According to B3LYP-D4/C-PCM, the second transition state in the aqueous cleavage of the Si-Si bond of SiHF2-SiH3 (a cluster model of silicon) by F⁻ (3 further explicit waters, etchant at 1 mol/L, associative path; at this point: Si-O forms) has a Si-Si distance (bond to the leaving group) of 2.377 Å, a magnitude of the imaginary frequency of 78 cm-1, a Si-O distance (forming bond) of 2.307 Å and an angle between the forming bond and the bond to the leaving group of 177 degrees. According to B3LYP-D4/C-PCM, the intermediate in the aqueous cleavage of the Si-Si bond of SiH2-Si on an edge of a ten-atom cage cut from silicon and capped with H, as on a (100) face (a cluster model of silicon) by F⁻ (3 further explicit waters, etchant at 1 mol/L, direct path with no adduct; at this point: with the bond broken and a new group on the center) has a Si-Si distance (bond to the leaving group) of 3.471 Å, a Si-F distance (new bond) of 1.673 Å and an angle between the new bond and the bond to the leaving group of 163 degrees. At the B3LYP-D4/C-PCM level, the intermediate in the aqueous oxidation of the Si-Si bond of SiH2(OH)-Si(SiH3)2GeH3 (a cluster model of SiGe) by peracetic acid (3 further explicit waters, etchant at 1 mol/L, multistep oxidation; at this point: adduct) shows a Si-Si distance (bond to the leaving group) of 2.384 Å. According to B3LYP-D4/C-PCM, the first transition state in the aqueous cleavage of the Si-Si bond of Si(SiH3)2(OH)-SiH3 (a cluster model of silicon) by F⁻ (3 further explicit waters, etchant at 1 mol/L, associative path; at this point: Si-F forms) has a Si-Si distance (bond to the leaving group) of 2.390 Å, a magnitude of the imaginary frequency of 99 cm-1, a Si-F distance (forming bond) of 2.135 Å and an angle between the forming bond and the bond to the leaving group of 177 degrees. At the B3LYP-D4/C-PCM level, the second intermediate in the aqueous cleavage of the Si-Si bond of SiF-Si at a corner of a ten-atom cage cut from silicon and capped with H, as on a (111) face (a cluster model of silicon) by F⁻ (3 further explicit waters, etchant at 1 mol/L, associative path; at this point: with the bond broken and a new group on the center) shows a Si-Si distance (bond to the leaving group) of 3.784 Å. According to B3LYP-D4/C-PCM, the first intermediate in the aqueous cleavage of the Si-Si bond of SiF-Si across the dimer of a nine-atom cage cut from Si(100) and capped with H (a cluster model of silicon) by HF (3 further explicit waters, etchant at 1 mol/L, associative path; at this point: adduct) has a Si-Si distance (bond to the leaving group) of 2.382 Å. At the B3LYP-D4/C-PCM level, the second transition state in the aqueous oxidation of the Si-Si bond of Si(OH)-Si across the dimer of a nine-atom cage cut from Si(100) and capped with H (a cluster model of silicon) by HO2⁻ (3 further explicit waters, etchant at 1 mol/L, multistep oxidation; at this point: Si-O forms, Si-Si breaks, O-O breaks and H transfer) shows a Si-Si distance (bond to the leaving group) of 2.548 Å and a magnitude of the imaginary frequency of 377 cm-1. According to B3LYP-D4/C-PCM, the intermediate in the aqueous cleavage of the Si-Si bond of SiH-Si under the dimer of a nine-atom cage cut from Si(100) and capped with H (a cluster model of silicon) by HF (3 further explicit waters, etchant at 1 mol/L, direct path with no adduct; at this point: with the bond broken and a new group on the center) has a Si-Si distance (bond to the leaving group) of 4.012 Å, a Si-F distance (new bond) of 1.655 Å and an angle between the new bond and the bond to the leaving group of 158 degrees. At the ωB97X-D3(BJ) level, an intermediate of the gas-phase oxidative addition Rh(MeCp) + Si2H6 → Rh(MeCp)(SiH3)2 (spin multiplicity 3, containing both old and new bonds) shows a Si-Si distance (bond that the reaction breaks) of 2.30 Å, a Si-Si Mayer bond order (bond that the reaction breaks) of 0.92, a Rh-Si distance (shorter bond that the reaction forms) of 2.49 Å, a Rh-Si Mayer bond order (shorter bond that the reaction forms) of 0.48, a Rh-Si distance (longer bond that the reaction forms) of 2.50 Å and a Rh-Si Mayer bond order (longer bond that the reaction forms) of 0.46. According to B3LYP-D4/C-PCM, the second transition state in the aqueous cleavage of the Si-Si bond of Si(OH)-Si at a corner of a ten-atom cage cut from silicon and capped with H, as on a (111) face (a cluster model of silicon) by water (3 further explicit waters, in pure water, associative path; at this point: Si-Si breaks) (remark: the vibrations don't confirm a saddle) has a Si-Si distance (bond to the leaving group) of 3.842 Å and a magnitude of the imaginary frequency of 17 cm-1. According to B3LYP-D4/C-PCM, the intermediate in the aqueous oxidation of the Si-Si bond of Si(OSiH3)(SiH3)(OH)-SiH3 (a cluster model of silicon with oxygen) by peracetic acid (3 further explicit waters, etchant at 1 mol/L, multistep oxidation; at this point: adduct) has a Si-Si distance (bond to the leaving group) of 2.358 Å. According to B3LYP-D4/C-PCM, the third transition state in the aqueous cleavage of the Si-Si bond of SiH(OSiH3)2-SiH3 (a cluster model of silicon's native oxide) by HF (3 further explicit waters, etchant at 1 mol/L, associative path; at this point: 2 H transfers) has a Si-Si distance (bond to the leaving group) of 4.071 Å and a magnitude of the imaginary frequency of 263 cm-1. At the B3LYP-D4/C-PCM level, the intermediate in the aqueous cleavage of the Si-Si bond of SiH2(SiH3)-SiH3 (a cluster model of silicon) by water (helped by F⁻) (3 further explicit waters, etchant at 1 mol/L, direct path with no adduct; at this point: with the bond broken and a new group on the center) shows a Si-Si distance (bond to the leaving group) of 4.083 Å, a Si-O distance (new bond) of 1.665 Å and an angle between the new bond and the bond to the leaving group of 48 degrees. According to ωB97X-D3(BJ), SiH(CH3)3 + SiH4 → CH3SiH(CH3)SiH3 + CH4 (silylation, gas phase) has a Si-Si distance (new bond in the first product) of 2.33 Å, a Si-Si Mayer bond order (new bond in the first product) of 0.94, a Hirshfeld charge on the Si at the reaction site in the first product of 0.26 e, a H-C distance (new bond in the second product) of 1.10 Å and a H-C Mayer bond order (new bond in the second product) of 1.00. According to B3LYP-D4/C-PCM, the fourth transition state in the aqueous oxidation of the Si-Si bond of SiF3-SiH3 (a cluster model of silicon) by HO2⁻ (3 further explicit waters, etchant at 1 mol/L, multistep oxidation; at this point: Si-O breaks) has a Si-Si distance (bond to the leaving group) of 2.368 Å and a magnitude of the imaginary frequency of 53 cm-1. According to B3LYP-D4/C-PCM, the intermediate in the aqueous oxidation of the Si-Si bond of Si(GeH3)(SiH3)(OH)-SiH3 (a cluster model of SiGe) by H2O2 (3 further explicit waters, etchant at 1 mol/L, multistep oxidation; at this point: adduct) has a Si-Si distance (bond to the leaving group) of 2.359 Å. At the B3LYP-D4/C-PCM level, the intermediate in the aqueous oxidation of the Si-Si bond of SiH2(OH)-Si(OH)3 (a cluster model of silicon) by HO2⁻ (3 further explicit waters, etchant at 1 mol/L, multistep oxidation; at this point: adduct) shows a Si-Si distance (bond to the leaving group) of 2.365 Å. According to B3LYP-D4/C-PCM, the first transition state in the aqueous oxidation of the Si-Si bond of SiH2(OH)-Si(SiH3)3 (a cluster model of silicon) by peracetic acid (3 further explicit waters, etchant at 1 mol/L, multistep oxidation; at this point: Si-O forms and H transfer) has a Si-Si distance (bond to the leaving group) of 2.354 Å, a magnitude of the imaginary frequency of 328 cm-1, a Si-O distance (forming bond) of 2.214 Å and an angle between the forming bond and the bond to the leaving group of 82 degrees. According to B3LYP-D4/C-PCM, the intermediate in the aqueous cleavage of the Si-Si bond of Si(AsH2)(SiH3)(OH)-SiH3 (a cluster model of silicon with arsenic) by water (3 further explicit waters, in pure water, direct path with no adduct; at this point: with the bond broken and a new group on the center) has a Si-Si distance (bond to the leaving group) of 4.115 Å. According to B3LYP-D4/C-PCM, the intermediate in the aqueous oxidation of the Si-Si bond of SiH(OSiH3)(SiH3)-SiH3 (a cluster model of silicon's native oxide) by peracetic acid (3 further explicit waters, etchant at 1 mol/L, multistep oxidation; at this point: adduct) has a Si-Si distance (bond to the leaving group) of 2.348 Å. At the B3LYP-D4/C-PCM level, the first intermediate in the aqueous cleavage of the Si-Si bond of Si(SiH3)2(OH)-SiH3 (a cluster model of silicon) by HO2⁻ (keeping its O-O bond) (3 further explicit waters, etchant at 1 mol/L, associative path; at this point: adduct) shows a Si-Si distance (bond to the leaving group) of 2.498 Å. At the B3LYP-D4/C-PCM level, the intermediate in the aqueous cleavage of the Si-Si bond of SiH(OH)-Si on an edge of a ten-atom cage cut from silicon and capped with H, as on a (100) face (a cluster model of silicon) by water (3 further explicit waters, in pure water, direct path with no adduct; at this point: with the bond broken and a new group on the center) shows a Si-Si distance (bond to the leaving group) of 4.159 Å. At the B3LYP-D4/C-PCM level, the second transition state in the aqueous oxidation of the Si-Si bond of SiH2(OH)-Si(OH)3 (a cluster model of silicon) by H2O2 (3 further explicit waters, etchant at 1 mol/L, multistep oxidation; at this point: Si-O forms, Si-Si breaks, O-O breaks and H transfer) shows a Si-Si distance (bond to the leaving group) of 2.432 Å and a magnitude of the imaginary frequency of 200 cm-1. According to B3LYP-D4/C-PCM, the first transition state in the aqueous cleavage of the Si-Si bond of SiH2(OH)-Si(OH)3 (a cluster model of silicon) by water (3 further explicit waters, in pure water, associative path; at this point: Si-O forms and H transfer) has a Si-Si distance (bond to the leaving group) of 2.351 Å, a magnitude of the imaginary frequency of 168 cm-1, a Si-O distance (forming bond) of 1.793 Å and an angle between the forming bond and the bond to the leaving group of 107 degrees. According to B3LYP-D4/C-PCM, the second transition state in the aqueous oxidation of the Si-Si bond of Si(OH)3-SiH3 (a cluster model of silicon) by H2O2 with HF (3 further explicit waters, etchant at 1 mol/L, its parts already together, multistep oxidation; at this point: Si-O forms, Si-Si breaks, O-O breaks and 2 H transfers) has a Si-Si distance (bond to the leaving group) of 2.475 Å and a magnitude of the imaginary frequency of 478 cm-1. According to B3LYP-D4/C-PCM, the second intermediate in the aqueous cleavage of the Si-Si bond of Si(SiH3)F2-SiH3 (a cluster model of silicon) by water (helped by ethylenediamine) (3 further explicit waters, etchant at 1 mol/L, associative path; at this point: adduct) has a Si-Si distance (bond to the leaving group) of 2.357 Å, a Si-O distance (new bond) of 1.633 Å and an angle between the new bond and the bond to the leaving group of 119 degrees. According to B3LYP-D4/C-PCM, the first transition state in the aqueous cleavage of the Si-Si bond of SiH2-Si on an edge of a ten-atom cage cut from silicon and capped with H, as on a (100) face (a cluster model of silicon) by F⁻ (3 further explicit waters, etchant at 1 mol/L, direct path with no adduct; at this point: Si-F forms and Si-Si breaks) has a Si-Si distance (bond to the leaving group) of 3.101 Å, a magnitude of the imaginary frequency of 43 cm-1, a Si-F distance (forming bond) of 1.672 Å and an angle between the forming bond and the bond to the leaving group of 77 degrees. According to B3LYP-D4/C-PCM, aqueous SiH2(OH)-Si(SiH3)3 (before any attack on the bond shown by the dash) has a Si-Si distance (bond to the leaving group) of 2.339 Å. At the B3LYP-D4/C-PCM level, the second transition state in the aqueous cleavage of the Si-Si bond of Si(OH)3-SiH3 (a cluster model of silicon) by water (3 further explicit waters, in pure water, associative path; at this point: Si-Si breaks and H transfer) shows a Si-Si distance (bond to the leaving group) of 3.122 Å and a magnitude of the imaginary frequency of 132 cm-1. According to B3LYP-D4/C-PCM, the transition state in the aqueous oxidation of the Si-Si bond of SiH(SiH3)2-SiH3 (a cluster model of silicon) by peracetic acid with HF (3 further explicit waters, etchant at 1 mol/L, its parts already together, one-step oxidation; at this point: 2 Si-O bonds form, Si-Si breaks, O-O breaks and 2 H transfers) has a Si-Si distance (bond to the leaving group) of 2.444 Å, a magnitude of the imaginary frequency of 513 cm-1, a Si-O distance (forming bond) of 2.636 Å and an angle between the forming bond and the bond to the leaving group of 43 degrees. At the B3LYP-D4/C-PCM level, the first transition state in the aqueous cleavage of the Si-Si bond of Si(SiH3)(CH3)(OH)-SiH3 (a cluster model of silicon with carbon) by HF2⁻ (3 further explicit waters, etchant at 1 mol/L, associative path; at this point: Si-F forms) shows a Si-Si distance (bond to the leaving group) of 2.348 Å, a magnitude of the imaginary frequency of 114 cm-1, a Si-F distance (forming bond) of 2.103 Å and an angle between the forming bond and the bond to the leaving group of 78 degrees. At the B3LYP-D4/C-PCM level, the second transition state in the aqueous cleavage of the Si-Si bond of Si(OSiH3)2(SiH3)-SiH3 (a cluster model of silicon under its native oxide) by HF2⁻ (3 further explicit waters, etchant at 1 mol/L, associative path; at this point: Si-Si breaks) shows a Si-Si distance (bond to the leaving group) of 3.183 Å and a magnitude of the imaginary frequency of 41 cm-1.